First-principles data

Crystal & Case & Functional & Remark & Average Ge nearest-neighbor distance [Å] & d$_{min}$(Ge–NN) [Å] & d$_{max}$(Ge–NN) [Å] & Ge displacement from the substitutional site [Å] & Average nearest-neighbor distance of the replaced atom in the undoped crystal [Å] \\
\hline
α-Ga2O3 (R-3c) with Ge on 3.12% of the Ga sites (1.3×10²¹ cm⁻³) & periodic array of neutral dopants, at the undoped r2SCAN lattice, site symmetry 3 & DFT-r2SCAN & not checked against measurements & 1.931 & 1.873 & 1.989 & 0.06 & 1.999 \\